Simulation summary

Within rVV10, ScSbSe3 (P21/m) (+2% uniaxial strain along [100], other dimensions held) is found to have a computed smallest direct gap of 0.922 eV.